Simulation summary

- Si8C7Ge (P3m1), at 4 GPa: LDA (VWN) DOS near E_F (about ±0.4 eV) 0.111 states/eV per atom
- GePtS2Se2 (#156), ε_biax = +3% in the (0001) plane: r2SCAN+rVV10 (remark: doubtful: the average over energy may be far from the value at the Fermi level itself, and can even change the other way) DOS near E_F (about ±0.4 eV) 0.161 states/eV per atom
- rock-salt cadmium(II) telluride (#225): GGA-PBE (remark: doubtful) DOS near E_F (about ±0.4 eV) 0.368 states/eV per atom
- Nb2MoRu9 (P4/mmm), -4.5% biaxial strain in the (110) plane: GGA-PBE DOS near E_F (about ±0.4 eV) 1.003 states/eV per atom, elastic strain energy 114.3 meV/atom, average in-plane stress (tensile positive) -28.60 GPa